Calculated properties

A surface Zr atom (bonded to 6 O, and to F of the adsorbate; 1.6 Å below the adsorbate-free surface's top heavy atom; one of 3 alike) beside reacted NF3 (split into NO (with O from the slab, with no bond to the surface) and 3 × F (on Zr)) on bare monoclinic ZrO2(-111) (coverage 0.75 per nm²) was studied in PBEsol ΔSCF on r2SCAN+rVV10 geometries (remark: its lab check passed, but had no case like this; its calibration, in a metal, may not carry over; other products may be lower; less sure for a transition metal in a compound), where its core-level Zr 3d5/2 binding energy (from the vacuum level of the adsorbate-free surface, calibrated to one measured line) equals 186.63 eV.